Simulation summary

Formula; System; Theory; Remark; Result
gaseous Al(NEt2)3; name: tris(diethylamido)aluminium; G0W0@ωB97X-D3(BJ)//ωB97X-D3(BJ); not checked against measurements; "binding energy of occupied level 8 counted down from the HOMO, degenerate levels counted once 13.3 eV; binding energy of occupied level 9 counted down from the HOMO, degenerate levels counted once 13.5 eV; binding energy of occupied level 10 counted down from the HOMO, degenerate levels counted once 14.1 eV; binding energy of occupied level 11 counted down from the HOMO, degenerate levels counted once 14.4 eV; binding energy of occupied level 12 counted down from the HOMO, degenerate levels counted once 15.1 eV; binding energy of occupied level 13 counted down from the HOMO, degenerate levels counted once 15.5 eV"
gaseous GaClBr2; name: dibromochlorogallium; G0W0@ωB97X-D3(BJ)//ωB97X-D3(BJ); not checked against measurements; "binding energy of occupied level 8 counted down from the HOMO, degenerate levels counted once 15.9 eV; binding energy of occupied level 9 counted down from the HOMO, degenerate levels counted once 24.4 eV; binding energy of occupied level 10 counted down from the HOMO, degenerate levels counted once 24.6 eV; binding energy of occupied level 11 counted down from the HOMO, degenerate levels counted once 25.4 eV; binding energy of occupied level 12 counted down from the HOMO, degenerate levels counted once 28.3 eV; binding energy of occupied level 13 counted down from the HOMO, degenerate levels counted once 28.3 eV"
gaseous InMe2(NiPr2); name: (diisopropylamido)dimethylindium; G0W0@ωB97X-D3(BJ)//ωB97X-D3(BJ); not checked against measurements; "binding energy of occupied level 8 counted down from the HOMO, degenerate levels counted once 13.7 eV; binding energy of occupied level 9 counted down from the HOMO, degenerate levels counted once 14.1 eV; binding energy of occupied level 10 counted down from the HOMO, degenerate levels counted once 14.6 eV; binding energy of occupied level 11 counted down from the HOMO, degenerate levels counted once 15.2 eV; binding energy of occupied level 12 counted down from the HOMO, degenerate levels counted once 16.2 eV; binding energy of occupied level 13 counted down from the HOMO, degenerate levels counted once 17.7 eV"
gaseous MgEt2; name: diethylmagnesium; G0W0@ωB97X-D3(BJ)//ωB97X-D3(BJ); not checked against measurements; binding energy of occupied level 8 counted down from the HOMO, degenerate levels counted once 23.3 eV
gaseous Ga(iPr); name: isopropylgallium; G0W0@ωB97X-D3(BJ)//ωB97X-D3(BJ); not checked against measurements; "binding energy of occupied level 8 counted down from the HOMO, degenerate levels counted once 18.8 eV; binding energy of occupied level 9 counted down from the HOMO, degenerate levels counted once 22.2 eV; binding energy of occupied level 10 counted down from the HOMO, degenerate levels counted once 24.8 eV; binding energy of occupied level 11 counted down from the HOMO, degenerate levels counted once 25.2 eV; binding energy of occupied level 12 counted down from the HOMO, degenerate levels counted once 25.8 eV"
gaseous GaMe2I; name: iododimethylgallium; G0W0@ωB97X-D3(BJ)//ωB97X-D3(BJ); not checked against measurements; "binding energy of occupied level 8 counted down from the HOMO, degenerate levels counted once 22.3 eV; binding energy of occupied level 9 counted down from the HOMO, degenerate levels counted once 26.4 eV"
gaseous In(OEt); name: ethoxoindium; G0W0@ωB97X-D3(BJ)//ωB97X-D3(BJ); not checked against measurements; "binding energy of occupied level 8 counted down from the HOMO, degenerate levels counted once 19.7 eV; binding energy of occupied level 9 counted down from the HOMO, degenerate levels counted once 23.4 eV; binding energy of occupied level 10 counted down from the HOMO, degenerate levels counted once 24.2 eV; binding energy of occupied level 11 counted down from the HOMO, degenerate levels counted once 24.3 eV; binding energy of occupied level 12 counted down from the HOMO, degenerate levels counted once 29.2 eV"
gaseous GaEt; name: ethylgallium; G0W0@ωB97X-D3(BJ)//ωB97X-D3(BJ); not checked against measurements; "binding energy of occupied level 8 counted down from the HOMO, degenerate levels counted once 23.8 eV; binding energy of occupied level 9 counted down from the HOMO, degenerate levels counted once 25.6 eV; binding energy of occupied level 10 counted down from the HOMO, degenerate levels counted once 25.9 eV"
gaseous InH3(NCMe); name: (acetonitrile)trihydridoindium; G0W0@ωB97X-D3(BJ)//ωB97X-D3(BJ); not checked against measurements; "binding energy of occupied level 8 counted down from the HOMO, degenerate levels counted once 26.1 eV; binding energy of occupied level 9 counted down from the HOMO, degenerate levels counted once 29.9 eV"
gaseous AlCl3(C2H4); name: trichloro(ethylene)aluminium; G0W0@ωB97X-D3(BJ)//ωB97X-D3(BJ); not checked against measurements; "binding energy of occupied level 8 counted down from the HOMO, degenerate levels counted once 16.5 eV; binding energy of occupied level 9 counted down from the HOMO, degenerate levels counted once 18.0 eV; binding energy of occupied level 10 counted down from the HOMO, degenerate levels counted once 21.2 eV; binding energy of occupied level 11 counted down from the HOMO, degenerate levels counted once 24.7 eV; binding energy of occupied level 12 counted down from the HOMO, degenerate levels counted once 25.2 eV; binding energy of occupied level 13 counted down from the HOMO, degenerate levels counted once 26.4 eV"
gaseous SnH3(tBu); name: (tert-butyl)trihydridotin; G0W0@ωB97X-D3(BJ)//ωB97X-D3(BJ); not checked against measurements; "binding energy of occupied level 8 counted down from the HOMO, degenerate levels counted once 16.8 eV; binding energy of occupied level 9 counted down from the HOMO, degenerate levels counted once 18.4 eV; binding energy of occupied level 10 counted down from the HOMO, degenerate levels counted once 22.4 eV; binding energy of occupied level 11 counted down from the HOMO, degenerate levels counted once 25.3 eV"
gaseous GaH2(NHMe); name: dihydrido(methylamido)gallium; G0W0@ωB97X-D3(BJ)//ωB97X-D3(BJ); not checked against measurements; "binding energy of occupied level 8 counted down from the HOMO, degenerate levels counted once 21.5 eV; binding energy of occupied level 9 counted down from the HOMO, degenerate levels counted once 25.9 eV; binding energy of occupied level 10 counted down from the HOMO, degenerate levels counted once 26.0 eV; binding energy of occupied level 11 counted down from the HOMO, degenerate levels counted once 27.1 eV"
gaseous PH2(SMe); name: (methanethiolato)phosphine; G0W0@ωB97X-D3(BJ)//ωB97X-D3(BJ); not checked against measurements; "binding energy of occupied level 8 counted down from the HOMO, degenerate levels counted once 21.8 eV; binding energy of occupied level 9 counted down from the HOMO, degenerate levels counted once 24.7 eV"
gaseous SnCl3(NHtBu); name: (tert-butylamido)trichlorotin; G0W0@ωB97X-D3(BJ)//ωB97X-D3(BJ); not checked against measurements; "binding energy of occupied level 8 counted down from the HOMO, degenerate levels counted once 13.7 eV; binding energy of occupied level 9 counted down from the HOMO, degenerate levels counted once 14.4 eV; binding energy of occupied level 10 counted down from the HOMO, degenerate levels counted once 14.7 eV; binding energy of occupied level 11 counted down from the HOMO, degenerate levels counted once 15.7 eV; binding energy of occupied level 12 counted down from the HOMO, degenerate levels counted once 16.5 eV; binding energy of occupied level 13 counted down from the HOMO, degenerate levels counted once 17.3 eV"
gaseous GeCl(OMe); name: chloro(methoxo)germanium; G0W0@ωB97X-D3(BJ)//ωB97X-D3(BJ); not checked against measurements; "binding energy of occupied level 8 counted down from the HOMO, degenerate levels counted once 22.6 eV; binding energy of occupied level 9 counted down from the HOMO, degenerate levels counted once 24.5 eV; binding energy of occupied level 10 counted down from the HOMO, degenerate levels counted once 31.0 eV"